Relaxed structures from a DFT study of Zn on Ga's site next to a vacancy of Ga in GaN (P63mc)

They can include metastable forms and reference structures, such as a clean host or a free molecule. Learned potentials proposed many of the starting structures, and made any amorphous part.

A periodic cell (Ga76N78Zn, net moment 2 μB), relaxed in HSE06:
155
Lattice="11.1438 -2.7574 5.1846 -1.592 -8.2721 10.3692 6.3679 -5.5148 -10.3692" pbc="T T T"
N 7.961 -6.438 -8.421
Ga 6.377 -7.363 -7.779
N 6.373 -7.357 -5.825
N 12.73 -7.353 -5.838
N 9.554 -7.349 -5.826
N 4.791 -4.613 -5.816
Ga 6.37 -9.196 -5.188
Ga 9.553 -9.186 -5.183
Ga 4.782 -6.45 -5.182
Ga 7.961 -6.436 -5.185
Ga 11.142 -6.433 -5.194
N 14.329 -6.685 -3.314
N 6.369 -9.192 -3.233
N 9.549 -9.193 -3.229
N 12.728 -9.197 -3.23
N 15.924 -9.203 -3.23
N 4.778 -6.437 -3.231
N 7.955 -6.435 -3.231
N 11.133 -6.441 -3.242
N 3.183 -3.691 -3.221
N 6.362 -3.677 -3.224
Ga 4.781 -10.117 -2.605
Ga 7.957 -10.115 -2.593
Ga 11.134 -10.117 -2.59
Ga 14.324 -10.109 -2.59
Ga 6.366 -7.357 -2.591
Ga 9.539 -7.359 -2.587
Ga 12.68 -7.369 -2.564
Ga 15.971 -7.38 -2.564
Ga 4.773 -4.599 -2.586
Ga 7.948 -4.598 -2.585
N 3.181 -7.348 -0.65
N 11.067 -4.638 -0.656
N 6.367 -12.863 -0.629
N 4.778 -10.115 -0.649
N 7.956 -10.114 -0.638
N 11.139 -10.114 -0.637
N 14.324 -10.105 -0.636
N 6.362 -7.357 -0.636
N 9.542 -7.367 -0.637
N 12.726 -7.357 -0.632
N 4.769 -4.6 -0.634
N 7.938 -4.598 -0.636
N 3.19 -1.845 -0.633
Ga 4.779 -11.952 -0.007
Ga 7.955 -11.951 -0.003
Ga 11.141 -11.952 -0.002
Ga 14.323 -11.945 0
Ga 6.367 -9.194 -0.004
Ga 9.545 -9.195 -0.002
Ga 12.729 -9.194 0
Ga 14.332 -6.475 0.008
Ga 4.774 -6.435 -0.001
Ga 7.957 -6.435 -0.001
Ga 11.13 -6.424 0.009
Ga 3.181 -3.676 0
Ga 6.36 -3.679 0
Ga 9.547 -3.686 -0.003
Ga 1.593 -0.923 -0.016
N 9.551 -14.708 1.949
N 12.735 -9.189 1.95
N 3.392 -9.075 1.879
N 1.596 -6.425 1.945
N 4.782 -11.954 1.955
N 7.96 -11.948 1.952
N 11.143 -11.948 1.956
N 14.326 -11.947 1.958
N 6.377 -9.192 1.953
N 9.551 -9.19 1.951
N 4.779 -6.428 1.956
N 7.956 -6.435 1.955
N 11.138 -6.438 1.961
N 3.185 -3.677 1.955
N 6.367 -3.678 1.954
N 9.547 -3.681 1.955
Ga 6.38 -12.88 2.59
Ga 9.548 -12.872 2.579
Ga 12.735 -12.868 2.576
Ga 4.823 -10.145 2.624
Ga 7.971 -10.113 2.592
Ga 11.144 -10.103 2.58
Ga 14.327 -10.104 2.582
Ga 6.37 -7.352 2.595
Ga 9.55 -7.35 2.592
Ga 3.173 -7.3 2.625
Ga 12.729 -7.35 2.594
Ga 1.593 -4.586 2.598
Ga 4.777 -4.587 2.595
Ga 7.961 -4.595 2.591
Ga 11.154 -4.591 2.589
Ga 3.184 -1.839 2.588
Ga 6.364 -1.841 2.578
N 14.335 -15.628 4.534
N 6.368 -12.87 4.543
N 9.547 -12.872 4.53
N 7.968 -10.112 4.543
N 11.147 -10.101 4.53
N 6.369 -7.352 4.549
N 9.548 -7.351 4.546
N 12.732 -7.352 4.548
N 1.603 -4.584 4.549
N 4.778 -4.591 4.548
N 7.957 -4.592 4.548
N 12.733 -12.867 4.557
N 4.802 -10.115 4.556
N 3.189 -7.343 4.557
N 11.137 -4.601 4.556
N 1.643 -10.136 4.759
Ga 12.737 -14.712 5.127
Ga 11.136 -11.943 5.134
Ga 14.33 -11.947 5.132
Ga 4.781 -11.953 5.199
Ga 7.958 -11.95 5.181
Ga 3.226 -9.175 5.198
Ga 6.387 -9.188 5.193
Ga 9.554 -9.187 5.182
Ga 12.736 -9.187 5.178
Ga 1.579 -6.431 5.195
Ga 4.782 -6.427 5.191
Ga 7.96 -6.43 5.185
Ga 11.14 -6.434 5.185
Ga 6.368 -3.674 5.182
Ga 9.554 -3.679 5.18
N 7.938 -11.945 7.128
N 10.912 -11.815 7.053
N 6.37 -9.19 7.143
N 9.538 -9.175 7.129
N 1.593 -6.433 7.147
N 4.776 -6.435 7.142
N 7.953 -6.428 7.139
N 11.142 -6.439 7.14
N 3.197 -9.188 7.153
Ga 9.496 -12.9 7.816
Ga 1.582 -10.107 7.769
Ga 4.779 -10.11 7.785
Ga 7.96 -10.111 7.781
Ga 11.144 -10.045 7.816
Ga 0 -7.369 7.773
Ga 3.18 -7.352 7.781
Ga 6.367 -7.353 7.78
Ga 9.544 -7.343 7.783
N 4.777 -10.112 9.737
N 7.958 -10.111 9.732
N 11.144 -10.023 9.713
N 3.182 -7.353 9.736
N 6.365 -7.353 9.735
N 9.54 -7.335 9.733
Zn 11.104 -11.926 10.352
Ga 3.181 -9.195 10.364
Ga 6.371 -9.194 10.367
Ga 9.557 -9.187 10.364
N 6.369 -9.191 12.326
N 9.553 -9.191 12.32
N 11.144 -11.951 12.39
Ga 7.97 -10.118 12.946

A periodic cell (Ga76N78Zn, charge -2, net moment 2 μB), relaxed in HSE06:
155
Lattice="11.1438 -2.7574 5.1846 -1.592 -8.2721 10.3692 6.3679 -5.5148 -10.3692" pbc="T T T"
N 7.966 -6.435 -8.42
Ga 6.373 -7.355 -7.781
N 6.377 -7.361 -5.823
N 9.554 -7.349 -5.826
N 12.734 -7.348 -5.836
N 4.791 -4.618 -5.823
Ga 6.371 -9.197 -5.188
Ga 9.557 -9.186 -5.183
Ga 4.782 -6.442 -5.194
Ga 7.962 -6.435 -5.185
Ga 11.153 -6.437 -5.187
N 14.311 -6.561 -3.255
N 6.365 -9.195 -3.233
N 9.543 -9.2 -3.228
N 12.71 -9.22 -3.225
N 15.937 -9.21 -3.223
N 11.131 -6.454 -3.24
N 4.778 -6.442 -3.235
N 7.956 -6.44 -3.229
N 3.182 -3.695 -3.227
N 6.362 -3.68 -3.233
Ga 4.771 -10.115 -2.588
Ga 7.952 -10.118 -2.59
Ga 11.137 -10.122 -2.592
Ga 14.326 -10.095 -2.602
Ga 6.364 -7.36 -2.589
Ga 9.551 -7.363 -2.588
Ga 12.762 -7.341 -2.602
Ga 15.881 -7.32 -2.607
Ga 4.771 -4.602 -2.595
Ga 7.949 -4.6 -2.591
N 3.182 -7.349 -0.653
N 11.065 -4.642 -0.658
N 6.366 -12.862 -0.628
N 4.773 -10.114 -0.648
N 7.953 -10.115 -0.637
N 11.135 -10.121 -0.636
N 14.324 -10.109 -0.642
N 6.362 -7.359 -0.635
N 9.539 -7.371 -0.635
N 12.721 -7.367 -0.635
N 4.772 -4.599 -0.639
N 7.938 -4.599 -0.639
N 3.191 -1.845 -0.638
Ga 7.953 -11.952 0
Ga 11.142 -11.956 -0.001
Ga 4.768 -11.945 0.006
Ga 14.324 -11.943 -0.004
Ga 6.353 -9.2 0.013
Ga 9.543 -9.2 0
Ga 12.729 -9.193 -0.008
Ga 14.331 -6.476 -0.022
Ga 4.766 -6.441 0.012
Ga 7.955 -6.438 0
Ga 11.139 -6.432 -0.001
Ga 3.183 -3.677 -0.004
Ga 6.36 -3.679 0
Ga 9.55 -3.688 -0.004
Ga 1.591 -0.921 -0.016
Ga 3.179 -9.193 0.068
N 9.557 -14.707 1.946
N 14.327 -11.949 1.946
N 12.738 -9.195 1.946
N 3.288 -9.114 1.929
N 1.607 -6.419 1.944
N 4.778 -11.951 1.957
N 7.963 -11.953 1.955
N 11.148 -11.953 1.952
N 6.395 -9.197 1.96
N 9.559 -9.194 1.954
N 4.793 -6.397 1.96
N 7.961 -6.432 1.956
N 11.139 -6.438 1.959
N 3.19 -3.669 1.953
N 6.374 -3.664 1.952
N 9.547 -3.677 1.953
Ga 6.357 -12.864 2.586
Ga 9.552 -12.872 2.583
Ga 12.745 -12.872 2.601
Ga 4.73 -10.094 2.578
Ga 7.965 -10.113 2.592
Ga 11.15 -10.11 2.583
Ga 14.328 -10.114 2.594
Ga 3.191 -7.383 2.584
Ga 6.359 -7.359 2.584
Ga 9.552 -7.353 2.59
Ga 12.733 -7.354 2.589
Ga 1.605 -4.596 2.595
Ga 4.785 -4.583 2.596
Ga 7.961 -4.592 2.594
Ga 11.151 -4.59 2.593
Ga 3.187 -1.833 2.588
Ga 6.377 -1.83 2.595
N 14.331 -15.622 4.536
N 6.371 -12.872 4.544
N 9.552 -12.872 4.531
N 12.742 -12.869 4.542
N 4.805 -10.114 4.547
N 7.975 -10.115 4.547
N 11.151 -10.105 4.531
N 6.373 -7.351 4.546
N 9.551 -7.353 4.546
N 12.733 -7.351 4.545
N 1.605 -4.583 4.549
N 7.959 -4.59 4.549
N 3.194 -7.336 4.551
N 4.782 -4.585 4.55
N 11.134 -4.6 4.558
N 1.633 -10.135 4.788
Ga 11.164 -11.959 5.144
Ga 7.964 -11.954 5.18
Ga 4.772 -11.948 5.174
Ga 3.223 -9.177 5.163
Ga 6.381 -9.194 5.177
Ga 9.562 -9.193 5.182
Ga 12.745 -9.194 5.182
Ga 1.59 -6.437 5.183
Ga 4.778 -6.427 5.18
Ga 7.96 -6.428 5.182
Ga 11.143 -6.433 5.187
Ga 6.372 -3.66 5.197
Ga 9.551 -3.663 5.198
Ga 12.738 -14.699 5.253
N 10.907 -11.814 7.05
N 7.941 -11.952 7.129
N 3.195 -9.191 7.143
N 6.374 -9.193 7.137
N 9.546 -9.176 7.13
N 1.59 -6.435 7.144
N 4.771 -6.444 7.139
N 7.957 -6.431 7.136
N 11.152 -6.441 7.142
Ga 9.514 -12.914 7.808
Ga 1.581 -10.11 7.755
Ga 4.778 -10.113 7.771
Ga 7.968 -10.115 7.774
Ga 11.167 -10.057 7.807
Ga -0.005 -7.367 7.776
Ga 3.178 -7.36 7.773
Ga 6.368 -7.354 7.77
Ga 9.55 -7.343 7.777
N 4.779 -10.112 9.727
N 7.96 -10.112 9.726
N 11.146 -10.022 9.71
N 3.182 -7.356 9.732
N 6.366 -7.355 9.726
N 9.542 -7.336 9.729
Zn 11.104 -11.928 10.352
Ga 3.183 -9.197 10.362
Ga 6.373 -9.195 10.365
Ga 9.56 -9.188 10.363
N 6.373 -9.188 12.314
N 9.55 -9.189 12.318
N 11.137 -11.949 12.397
Ga 7.963 -10.111 12.964

A periodic cell (Ga76N78Zn, charge -3, net moment 1 μB), relaxed in HSE06:
155
Lattice="11.1438 -2.7574 5.1846 -1.592 -8.2721 10.3692 6.3679 -5.5148 -10.3692" pbc="T T T"
N 7.971 -6.434 -8.422
Ga 6.38 -7.358 -7.781
N 6.379 -7.358 -5.822
N 9.554 -7.348 -5.825
N 12.734 -7.344 -5.837
N 4.795 -4.618 -5.821
Ga 6.371 -9.196 -5.188
Ga 9.555 -9.183 -5.182
Ga 4.783 -6.441 -5.192
Ga 7.964 -6.431 -5.183
Ga 11.154 -6.425 -5.181
N 14.329 -6.601 -3.264
N 6.363 -9.194 -3.232
N 9.541 -9.193 -3.227
N 12.706 -9.213 -3.223
N 15.946 -9.219 -3.223
N 4.777 -6.442 -3.234
N 7.95 -6.44 -3.226
N 11.129 -6.442 -3.238
N 3.178 -3.696 -3.227
N 6.349 -3.68 -3.23
Ga 4.768 -10.114 -2.589
Ga 7.953 -10.115 -2.592
Ga 11.135 -10.116 -2.595
Ga 14.324 -10.085 -2.604
Ga 6.363 -7.36 -2.586
Ga 9.558 -7.346 -2.589
Ga 12.76 -7.32 -2.608
Ga 15.894 -7.329 -2.607
Ga 4.766 -4.601 -2.592
Ga 7.945 -4.595 -2.589
N 4.776 -10.115 -0.651
N 3.181 -7.347 -0.652
N 11.058 -4.637 -0.664
N 6.369 -12.861 -0.631
N 7.955 -10.114 -0.638
N 11.135 -10.118 -0.639
N 14.323 -10.103 -0.642
N 6.36 -7.358 -0.632
N 9.537 -7.369 -0.634
N 12.72 -7.362 -0.637
N 4.769 -4.599 -0.636
N 7.93 -4.599 -0.634
N 3.191 -1.844 -0.64
Ga 11.142 -11.953 -0.001
Ga 4.77 -11.943 0.004
Ga 7.955 -11.95 0.001
Ga 14.321 -11.938 -0.002
Ga 6.352 -9.2 0.016
Ga 9.544 -9.196 0.001
Ga 12.727 -9.187 -0.01
Ga 14.331 -6.476 -0.024
Ga 4.761 -6.444 0.017
Ga 7.954 -6.436 0.002
Ga 11.137 -6.418 -0.011
Ga 3.179 -3.677 -0.001
Ga 6.356 -3.677 0.002
Ga 9.551 -3.687 -0.014
Ga 1.591 -0.919 -0.018
Ga 3.169 -9.198 0.072
N 9.557 -14.705 1.943
N 11.148 -11.951 1.946
N 14.323 -11.946 1.947
N 12.737 -9.193 1.944
N 3.339 -9.106 1.92
N 1.601 -6.422 1.946
N 4.79 -11.954 1.956
N 7.97 -11.951 1.953
N 6.415 -9.197 1.962
N 9.566 -9.193 1.952
N 4.793 -6.394 1.964
N 7.961 -6.43 1.958
N 11.138 -6.436 1.956
N 3.187 -3.668 1.955
N 6.373 -3.66 1.954
N 9.544 -3.674 1.951
Ga 6.367 -12.864 2.589
Ga 9.559 -12.869 2.597
Ga 12.738 -12.866 2.616
Ga 4.75 -10.096 2.578
Ga 7.978 -10.113 2.599
Ga 11.153 -10.114 2.596
Ga 14.325 -10.113 2.597
Ga 3.178 -7.389 2.578
Ga 6.358 -7.359 2.585
Ga 9.553 -7.353 2.592
Ga 12.728 -7.354 2.589
Ga 1.598 -4.61 2.594
Ga 4.783 -4.581 2.597
Ga 7.961 -4.588 2.594
Ga 11.149 -4.587 2.587
Ga 3.19 -1.833 2.59
Ga 6.377 -1.826 2.597
N 14.335 -15.621 4.532
N 6.373 -12.87 4.545
N 9.551 -12.873 4.528
N 12.736 -12.863 4.544
N 4.812 -10.114 4.549
N 7.98 -10.114 4.55
N 11.154 -10.101 4.528
N 9.55 -7.351 4.546
N 6.373 -7.349 4.547
N 12.732 -7.349 4.545
N 1.605 -4.58 4.55
N 7.958 -4.586 4.549
N 3.194 -7.335 4.55
N 4.782 -4.582 4.552
N 11.134 -4.598 4.556
N 1.638 -10.135 4.805
Ga 7.977 -11.956 5.198
Ga 4.776 -11.948 5.178
Ga 3.227 -9.175 5.16
Ga 6.388 -9.195 5.181
Ga 9.572 -9.199 5.201
Ga 12.738 -9.198 5.189
Ga 1.58 -6.44 5.172
Ga 4.776 -6.425 5.178
Ga 7.962 -6.426 5.184
Ga 11.141 -6.432 5.188
Ga 6.372 -3.651 5.2
Ga 9.551 -3.658 5.198
Ga 12.739 -14.684 5.256
Ga 11.154 -11.951 5.255
N 7.908 -11.952 7.137
N 10.975 -11.851 7.092
N 3.195 -9.189 7.143
N 6.369 -9.188 7.139
N 9.533 -9.145 7.138
N 1.589 -6.432 7.14
N 4.768 -6.44 7.137
N 7.952 -6.417 7.137
N 11.153 -6.438 7.143
Ga 1.578 -10.108 7.75
Ga 9.579 -12.85 7.777
Ga 4.779 -10.111 7.77
Ga 7.977 -10.118 7.764
Ga 11.149 -10.142 7.776
Ga -0.007 -7.365 7.769
Ga 3.176 -7.357 7.769
Ga 6.369 -7.35 7.768
Ga 9.546 -7.339 7.778
N 4.778 -10.11 9.728
N 7.957 -10.108 9.725
N 11.141 -10.016 9.704
N 3.182 -7.354 9.728
N 6.365 -7.35 9.724
N 9.539 -7.326 9.732
Zn 11.101 -11.924 10.326
Ga 3.182 -9.194 10.361
Ga 6.375 -9.192 10.363
Ga 9.563 -9.186 10.352
N 6.371 -9.183 12.313
N 9.548 -9.186 12.314
N 11.136 -11.947 12.395
Ga 7.962 -10.107 12.961
